Computed values

Within harmonic transition-state theory on RPBE//rev-vdW-DF2, the reaction C6H6* → cyclo[CCHCHCHCHCH]* + H* on Ru/Si-terminated CsCl-type RuSi(110) precovered with 14.4 Si per nm² (0.97 nm² cell) (remark: the surface itself rearranges) is found to have a log10 of the backward rate constant in site⁻¹ s⁻¹ at 300 °C and unit coverages of -0.6.

Within harmonic transition-state theory on optB88-vdW//rev-vdW-DF2, SiH2Cl2* → SiHCl2* + H* on Ni/Si-terminated NiSi(111) with 1.9 Me-amd per nm² (1.54 nm² cell, Me-amd: N,N'-dimethylacetamidinate) (remark: the same calculation in rev-vdW-DF2 missed its lab check on clean surfaces' barriers; the layer rearranges into a higher form than its reference, and a lower one may exist; the barrier may be too high, as the path starts above the reactants' lowest state; the search may have missed a lower arrangement of the layer; the saddle is mainly another motion than the bond's breaking) is found to have a log10 of the backward rate constant in site⁻¹ s⁻¹ at 300 °C and unit coverages of -1.5.

the decomposition of adsorbed Mo(C6H6)2 to adsorbed Mo(C6H6) and C6H6 over the Mo/N-terminated (001) surface of β-Mo2N was studied in harmonic transition-state theory on r²SCAN+rVV10//rev-vdW-DF2 (remark: the same calculation in rev-vdW-DF2 missed its lab check on barriers; the path may rise further; a lower path, on which other bonds change too, may exist; only an estimate, as no saddle converged), where its log10 of the backward rate constant in site⁻¹ s⁻¹ at 300 °C and unit coverages equals -23.4 and its log10 of the reactive sticking probability at 300 °C equals 0.0.

the reaction SiH2I2* → SiHI2* + H* on Co/Si-terminated CoSi(100) precovered with 1.9 (EtCp) per nm² (1.56 nm² cell) was studied in harmonic transition-state theory on RPBE//rev-vdW-DF2, where its log10 of the backward rate constant in site⁻¹ s⁻¹ at 300 °C and unit coverages equals 11.3 and its log10 of the reactive uptake coefficient at 300 °C, excluding site blocking by the layer equals 0.0.

WBr* dissociation to W* + Br* on Si-terminated tetragonal WSi2(112) at a preadsorbed Si density of 14.5 nm⁻² (1.24 nm² cell) was studied in harmonic transition-state theory on r²SCAN+rVV10//rev-vdW-DF2 (remark: the same calculation in rev-vdW-DF2 missed its lab check on clean surfaces' barriers; an adsorbed state may be short-lived; the barrier may be too high, as the path starts above the reactants' lowest state; the search may have missed a lower arrangement of the layer), where its log10 of the backward rate constant in site⁻¹ s⁻¹ at 300 °C and unit coverages equals 4.6.

the reaction Ru(C6H6)(tmm)* + O* → Ru(cyclo[CCHCHCHCHCH])(tmm)* + OH* on Ru(0001) (tmm: trimethylenemethane) was studied in harmonic transition-state theory on optB88-vdW//rev-vdW-DF2 (remark: the same calculation in rev-vdW-DF2 missed its lab check on barriers; an adsorbate's ring lies on the surface, and has nearly left its metal), where its log10 of the backward rate constant in site⁻¹ s⁻¹ at 300 °C and unit coverages equals -19.7.

the dissociation of SiH2I2* into SiHI2* and H* on the Si-terminated C54 TiSi2(111) surface precovered with 5.9 I atoms/nm² (1.36 nm² cell) was studied in harmonic transition-state theory on rev-vdW-DF2 (remark: this method missed its lab check on clean surfaces' barriers; the surface itself rearranges; the layer rearranges into a higher form than its reference, and a lower one may exist; the layer has a lower arrangement that the search missed; only an estimate, as no saddle converged), where its log10 of the backward rate constant in site⁻¹ s⁻¹ at 300 °C and unit coverages equals 1.5.

the elementary step CH3CH2CH3* → CH3CH2CH2* + H* on the Al/Cu-terminated θ-CuAl2(101) surface was studied in harmonic transition-state theory on RPBE//rev-vdW-DF2, where its log10 of the backward rate constant in site⁻¹ s⁻¹ at 300 °C and unit coverages equals 0.4 and its log10 of the reactive sticking probability at 300 °C equals -19.7.

Within harmonic transition-state theory on RPBE//rev-vdW-DF2, the reaction Hf(Cp)* + H* → Hf* + CpH* on Hf/N-terminated HfN(100) (remark: only an estimate, as no saddle converged) is found to have a log10 of the backward rate constant in site⁻¹ s⁻¹ at 300 °C and unit coverages of 9.4.

Within harmonic transition-state theory on rev-vdW-DF2, the reaction H2* → 2 H* on Al/Co-terminated CoAl(110) precovered with 7.7 CH3 per nm² (0.91 nm² cell) (remark: this method missed its lab check on clean surfaces' barriers) is found to have a log10 of the backward rate constant in site⁻¹ s⁻¹ at 300 °C and unit coverages of -3.9 and a log10 of the reactive uptake coefficient at 300 °C, excluding site blocking by the layer of -11.7.

N2H4* → 2 NH2* on acac-precovered Ir(211) (1.6 acac/nm²) (1.82 nm² cell, acac: acetylacetonate) was studied in harmonic transition-state theory on rev-vdW-DF2 (remark: this method missed its lab check on clean surfaces' barriers; the layer has a lower arrangement that the search missed; the layer rearranges into a higher form than its reference, and a lower one may exist; the search may have missed a lower arrangement of the layer), where its log10 of the backward rate constant in site⁻¹ s⁻¹ at 300 °C and unit coverages equals -8.1.

the reaction MoH2Cp2* → MoH2(Cp)* + (Cp)* on Mo(111) was studied in harmonic transition-state theory on RPBE//rev-vdW-DF2 (remark: the barrier may be far too high, as the path may not begin at the reactant's lowest pose; it probably has a faster way to split; no saddle, as the path falls straight to the products), where its log10 of the backward rate constant in site⁻¹ s⁻¹ at 300 °C and unit coverages equals -6.3 and its log10 of the reactive sticking probability at 300 °C equals 0.0.

cyclo[C(CH3)(NCH3)N(CH3)SiH]* → cyclo[C(CH3)(NCH3)N(CH3)Si]* + H* on Ni(111) was studied in harmonic transition-state theory on r²SCAN+rVV10//rev-vdW-DF2 (remark: the same calculation in rev-vdW-DF2 missed its lab check on barriers; a bond is so stretched that an adsorbate may be little more than its pieces; no saddle was found on the path), where its log10 of the backward rate constant in site⁻¹ s⁻¹ at 300 °C and unit coverages equals 9.5.

Within harmonic transition-state theory on rev-vdW-DF2, the decomposition of surface-bound SiH2(CH3)2 to surface-bound SiH(CH3)2 and hydrogen adatom on Pt(111) (remark: this method missed its lab check on barriers; it probably has a faster way to split; no saddle was found on the path; a reactant or product has no intact minimum) is found to have a log10 of the backward rate constant in site⁻¹ s⁻¹ at 300 °C and unit coverages of 0.1.

Within harmonic transition-state theory on rev-vdW-DF2, the decomposition of HI* to H* and I* on the (10-12) surface of TaSi2, Si-terminated and precovered with 6.5 I per nm² (1.53 nm² cell) (remark: this method missed its lab check on clean surfaces' barriers; the surface itself rearranges; the barrier may be too high, as the path starts above the reactants' lowest state; the layer rearranges into a higher form than its reference, and a lower one may exist; the search may have missed a lower arrangement of the layer) is found to have a log10 of the backward rate constant in site⁻¹ s⁻¹ at 300 °C and unit coverages of 5.1.

the reaction H2O2* → OOH* + H* on Rh(111) precovered with 11.9 O per nm² (1.01 nm² cell) was studied in harmonic transition-state theory on r²SCAN+rVV10//rev-vdW-DF2 (remark: the same calculation in rev-vdW-DF2 missed its lab check on clean surfaces' barriers; the layer rearranges into a higher form than its reference, and a lower one may exist; an adsorbed state may be short-lived; the slab's lower magnetic state isn't used), where its log10 of the backward rate constant in site⁻¹ s⁻¹ at 300 °C and unit coverages equals 11.4.

the reaction Hf(CH3O)(MeCp)2(CH3)* → Hf(cyclo[C(CH2)CHCHCHCH])(CH3O)(MeCp)(CH3)* + H* on Si-terminated HfSi(210) (axes b < c < a) was studied in harmonic transition-state theory on r²SCAN+rVV10//rev-vdW-DF2 (remark: the same calculation in rev-vdW-DF2 missed its lab check on barriers; an adsorbate's ring lies on the surface, and has nearly left its metal), where its log10 of the backward rate constant in site⁻¹ s⁻¹ at 300 °C and unit coverages equals 4.2.

the splitting of adsorbed Ta(NH2)I5 into adsorbed Ta(NH)I5 and one hydrogen adatom on the nitrogen-terminated (10-11) plane of epsilon-phase TaN was studied in harmonic transition-state theory on r²SCAN+rVV10//rev-vdW-DF2 (remark: the same calculation in rev-vdW-DF2 missed its lab check on barriers; may include the slab's own magnetism; a pose with a barely broken bond is lower; only an estimate, as no saddle converged), where its log10 of the backward rate constant in site⁻¹ s⁻¹ at 300 °C and unit coverages equals 3.9.

Al(CH3)3* → Al(CH3)2* + CH3* on Al-terminated RuAl(100) with 6.5 CH3 nm⁻² preadsorbed (1.07 nm² cell) was studied in harmonic transition-state theory on rev-vdW-DF2 (remark: this method missed its lab check on clean surfaces' barriers; the layer rearranges into a higher form than its reference, and a lower one may exist; an adsorbed state may be short-lived; only an estimate, as no saddle converged), where its log10 of the backward rate constant in site⁻¹ s⁻¹ at 300 °C and unit coverages equals 6.0.

Within harmonic transition-state theory on r²SCAN+rVV10//rev-vdW-DF2, the reaction CH3* → CH2* + H* on Si-terminated NbSi2(10-12) precovered with 7.8 CH3 per nm² (1.53 nm² cell) (remark: the same calculation in rev-vdW-DF2 missed its lab check on clean surfaces' barriers; the surface itself rearranges; an adsorbed state may be short-lived; the layer rearranges into a higher form than its reference, and a lower one may exist; may include a further rebuilding of the surface) is found to have a log10 of the backward rate constant in site⁻¹ s⁻¹ at 300 °C and unit coverages of 5.5.

the reaction Zr(CH3)* + H* → Zr* + CH4* on Al-terminated D023-ZrAl3(110) was studied in harmonic transition-state theory on rev-vdW-DF2 (remark: this method missed its lab check on barriers; the saddle is only one stage's, and another may be higher; DFT didn't follow the whole path), where its log10 of the backward rate constant in site⁻¹ s⁻¹ at 300 °C and unit coverages equals 9.7.

the elementary step SiH3CH3* → CH3* + SiH3* over the Si termination of Mo3Si(110) in the presence of preadsorbed iodine (5.9 atoms/nm²) (1.35 nm² cell) was studied in harmonic transition-state theory on rev-vdW-DF2 (remark: this method missed its lab check on clean surfaces' barriers; an adsorbed state may be short-lived; the layer rearranges into a higher form than its reference, and a lower one may exist), where its log10 of the backward rate constant in site⁻¹ s⁻¹ at 300 °C and unit coverages equals 10.3.

the surface reaction SiCl2I_ads → SiClI_ads + Cl_ads on tetragonal MoSi2(110) terminated by both Mo and Si atoms was studied in harmonic transition-state theory on optB88-vdW//rev-vdW-DF2 (remark: the same calculation in rev-vdW-DF2 missed its lab check on barriers), where its log10 of the backward rate constant in site⁻¹ s⁻¹ at 300 °C and unit coverages equals 9.6.

Within harmonic transition-state theory on RPBE//rev-vdW-DF2, the reaction Cu(hfac)(vtms)* → Cu(CF3C(O)CC(CF3)O)(vtms)* + H* on Cu(111) (hfac: hexafluoroacetylacetonate, vtms: vinyltrimethylsilane, SiC5H12) is found to have a log10 of the backward rate constant in site⁻¹ s⁻¹ at 300 °C and unit coverages of -3.9 and a log10 of the reactive sticking probability at 300 °C of -35.7.